TiAlMoNi (Cmm2) by SG4 (remark: doubtful: the cell and its end members may not have kept one structure) => energy of mixing from Ti2MoNi and Al2MoNi in the P4/mmm structure -3.872 meV/atom